First-principles data

With SCAN, we obtain for a sheet of Cr2BrCl5 (remark: doubtful: it includes the strain energy of another functional's geometry) a heat of formation of -1.5 eV/atom.
With PBEsol, we obtain for the (010) face of monoclinic lanthanum scandium indium oxide La<sub>2</sub>ScInO<sub>6</sub> in #14 (5.9 Å film) a calculated band-gap energy of 2.8 eV.
With HSE03, we obtain for a sheet of SnSiSTe3 a calculated band-gap energy of 0.0 eV.
With PBE, we obtain for tetragonal stannic selenide in #122 a heat of formation of -0.3 eV/atom. Experiment gives SnSe2 (P-3m1) a formation enthalpy of -124.7 kJ/mol (298 K).
Calculations on monoclinic tantalum niobium carbide Ta<sub>2</sub>NbC<sub>3</sub> in #12 with PBEsol yield a heat of formation of -0.7 eV/atom.
Calculations on a neutral native Ga interstitial in triclinic GaAl<sub>2</sub>AsSb<sub>2</sub> in #1 (24-atom cell) with PBE yield a calculated electronic gap between occupied and empty levels of 0.000 eV.
Calculations on a two-dimensional (2D) nanosheet of Mo3ReS8 in #8 (1-layer-thick film) with r²SCAN+rVV10 yield a DOS within ~0.2 eV of E<sub>F</sub> of 0.259 states/eV per atom.
Calculations on the (110) face of monoclinic K<sub>6</sub>Cl<sub>5</sub>Br in #10 (7.9 Å film) with PBE+D3 yield a CBM depth below vacuum of 1.9 eV.
Calculations on a neutral O vacancy (site 3 of 3) in RbLaRu2O6 in P4/mmm (30-atom cell) with r2SCAN (remark: doubtful) yield a net spin magnetic moment per cell of 5.852 Bohr magnetons and a maximum atom-resolved spin moment of 1.809 Bohr magnetons.
Calculations on P substituting for Se in monoclinic ZrSnS<sub>2</sub>Se<sub>2</sub> in #10 (1 in 8) with LDA (remark: doubtful: it includes the strain energy of another functional's geometry) yield a substitution energy E<sub>sub</sub> of 1.6 eV.
Calculations on monoclinic CaCdC<sub>2</sub>O<sub>6</sub> in #14 with HSE06@PBE yield a calculated band-gap energy of 5.7 eV.
With GFN1-xTB (tight binding), we obtain for Sn substituting for Si (site 1 of 3) in rhombohedral Ge<sub>4</sub>Si<sub>3</sub>C in #160 (1 in 12) a DOS within ~0.4 eV of E<sub>F</sub> of 0.332 states/eV per atom.